Calculated properties

We ran r2SCAN ΔSCF on an O atom (neighbours Zn at 1.91 Å (which has 3 O), Ga at 2.00 Å (5 O), In at 2.20 Å (7 O), In at 2.55 Å (5 O); 2.71 Å from the defect) at an O vacancy holding one H (charge -1; as H on metal; the missing O was bonded to 3 In; nearest metals In at 1.9 Å, In at 2.2 Å, In at 2.4 Å, In at 2.5 Å and Ga at 3.6 Å) in a-In–Ga–Zn–O with cation ratio In:Ga:Zn = 5:1:6 (remark: not checked against measurements; a learned potential made the glass; it may ionize in a larger cell; metals trap two of the electrons, and in HSE06 such forms are almost never as stable as charge +1; includes a lasting rearrangement of the glass; without the cell's charged background, about 0.2 eV higher per unit of positive charge) and found that its core-level O 1s binding-energy shift (relative to its element's mean in the defect-free film) is 0.07 eV.

When an O atom (bonded to C and Ti) of intact adsorbed Ti(OMe)4 on clean RuAl(110) (coverage 1.00 per nm²) is calculated with PBEsol ΔSCF on r2SCAN+rVV10 geometries (remark: not checked against measurements), the core-level O 1s binding-energy shift (relative to O bonded to C and Ti in gaseous Ti(OMe)4, after adding the adsorbate-free surface's work function) is -1.14 eV.

We ran LAK ΔSCF on r2SCAN geometries on an O atom (neighbours Zn at 1.94 Å (which has 4 O), Zn at 2.03 Å (4 O), Ga at 2.08 Å (5 O), Zn at 2.17 Å (4 O); 3.08 Å from the defect) at an O vacancy holding one H (charge +1; as H on metal; the missing O was bonded to 2 Ga and 2 Zn; nearest metals Ga at 1.7 Å, Zn at 2.5 Å, Zn at 2.7 Å, Zn at 3.4 Å and Ga at 3.6 Å) in amorphous Ga-Zn-O with Ga:Zn = 1:2 (remark: not checked against measurements; a learned potential made the glass; includes a lasting rearrangement of the glass; without the cell's charged background, about 0.2 eV higher per unit of positive charge) and found that its core-level O 1s binding-energy shift (relative to its element's mean in the defect-free film) is 0.02 eV.

When H at an interstitial site next to S incorporated on the O sublattice in α-quartz silica (charge +1, atom: O with 2 Si at 1.59 to 1.64 Å, 2.9 Å from the defect) is calculated with HSE06 ΔSCF on r2SCAN geometries (remark: such values missed their lab check), the core-level O 1s binding-energy shift (relative to the perfect crystal) is 1.11 eV.